amorphous-phase InGaZnO₄, O atom (neighbours Ga at 1.86 Å (which has 4 O), Ga at 2.04 Å (5 O), In at 2.15 Å (6 O)), quenched sample no. 3, free of defects, convolved with a 1 eV broadening function, energies calibrated on the observed peak of ZnO | r2SCAN with a full core hole (remark: not checked against measurements; a learned potential made the glass) | peak cross-section of the O K-edge absorption (1st of 3 peaks) 1.00 Mb | peak cross-section of the O K-edge absorption (2nd of 3 peaks) 0.78 Mb | peak cross-section of the O K-edge absorption (3rd of 3 peaks) 0.38 Mb